Computed values

According to r2SCAN+rVV10, SnReSe4 [No. 187] (+1.2% shear strain between [11-20] and [1-100]) has an electronic density of states near the Fermi level (within about 0.2 eV) of 0.451 states/eV per atom.